According to LDA, orthorhombic NbRbS3 in #36 (remark: doubtful: it includes the strain energy of another functional's geometry) has a formation energy of -1.21 eV per atom.
According to LDA, tetragonal AuK2Cs2Cl3 in #123 has a mean electron effective mass of 0.66 electron masses.
At the AM05 level, hexagonal SnInTi4C2 in #187 (keeping the Ti4InAlC2 lattice) shows a density of states within about 0.2 eV of the Fermi level of 0.380 states/eV per atom.
According to r²SCAN, LuGaSe2 in R-3m (remark: without LO-TO splitting) has a highest zone-center phonon frequency of 165 cm⁻¹.
At the PBEsol level, TiRhGe in P63/mmc shows a density of states within about 0.2 eV of the Fermi level of 0.627 states/eV per atom, a shear modulus (Hill average) of 62.51 GPa, a Young's modulus (Hill average) of 169.1 GPa, an elastic constant C11 of 338.8 GPa, an elastic constant C12 of 180.0 GPa and an elastic constant C13 of 109.4 GPa.
At the PET-OMAD-S (machine-learned potential) level, orthorhombic AgPt2Pd2Sr in #44 shows a shear modulus (Hill average) of 52.44 GPa, a Young's modulus (Hill average) of 139.2 GPa, a highest zone-centre vibration of the computed cell of 260.5 cm⁻¹, an energy of mixing from SrPd4Ag and SrPt4Ag in the F-43m structure of -5.492 meV/atom, a Poisson's ratio (Hill average) of 0.328 and a longitudinal speed of sound in a polycrystal of 4.071 km/s.
According to HSE06, Ru2Cu3 in I4/mmm has a density of states within about 0.2 eV of the Fermi level of 0.587 states/eV per atom.
According to rVV10, monoclinic SeF4 in #4 (under an applied pressure of 2 GPa) (remark: without LO-TO splitting) has a highest zone-center phonon frequency of 663 cm⁻¹.
At the Stillinger-Weber (force field) level, monoclinic Hg2Cd4S3TeSe2 in #8 shows a lowest optical phonon at the zone centre (negative if imaginary) of 52.16 cm⁻¹.
According to rMGGAC, tetragonal HgK2Te2 in #139 has a hole mass (harmonic mean over directions) of 0.968 m_e and a median energy of the optical transitions of 5.434 eV.
According to HISS+SOC, SrAgGaN in P4/nmm has a theoretical band gap of 0.00 eV.
According to PBEsol, In3GaSbAs3 in Amm2 has a formation energy of -0.18 eV per atom.
At the LDA level, trigonal SnGe2 in #164 (-0.5% equibiaxial strain in (0001)) shows a density of states within about 0.2 eV of the Fermi level of 0.035 states/eV per atom, an energy relative to the unstrained cell of 0.560 meV/atom and a mean in-plane stress, positive in tension of -0.720 GPa.
According to evGW0@r2SCAN, Ga2BP3 in P3m1 has a theoretical band gap of 1.71 eV.
At the r2SCAN+rVV10 level, orthorhombic Ni2Te in #63 shows a longest distance from Te to its first shell of neighbours of 2.482 Å.
At the r2SCAN+SOC level, monoclinic GaZn2V in #12 shows a volume of 13.7 Å³ per atom.
At the HSEsol+SOC level, trigonal CuAgLi in #156 (keeping the PdAgCu lattice) shows a density of states within about 0.2 eV of the Fermi level of 0.234 states/eV per atom and a mean Fermi velocity of 12.26 10⁵ m/s.
At the r²SCAN level, hexagonal TaScB4 in #191 shows a formation energy of -0.94 eV per atom.
At the PET-OMAD-S (machine-learned potential) level, Sr2Cu2Zn in Immm shows a bulk modulus of 29 GPa.
According to PBEsol, monoclinic NbHf3TiTaSi4 in #6 has a theoretical band gap of 0.00 eV.
According to SCAN, cubic AuPt6Sb in #225 has a volume of 15.7 Å³ per atom.
According to r2SCAN+D3(BJ)-ATM, ecandrewsite (TiZnO3) (-1.2% equibiaxial strain in (0001)) has a volume of 10.1 Å³ per atom.
According to PET-OMat-S (machine-learned potential), tetragonal Zn3Pt2Nb in #123 has a lowest optical phonon at the zone centre (negative if imaginary) of 60.52 cm⁻¹.
According to HSE06, SrCaZrPbO6 in R3 has a theoretical band gap of 3.93 eV.